DFT results

When the neutral V_Pt defect (next to 8 Al, 5 Pt and 1 Ru) in RuRhPt₂Al₄ (P4mm, No. 99) (32-atom cell, from the pure elements) is calculated with DFT-PBEsol, the defect formation energy is 1.82 eV. When the neutral V_Y defect (3-fold site) in Y₈BTe₄S₃ (R3̄m, No. 166) (32-atom cell, from the pure elements) is calculated with hybrid DFT (HSE06) (remark: doubtful: it includes the strain energy of another functional's geometry), the defect formation energy is 1.44 eV.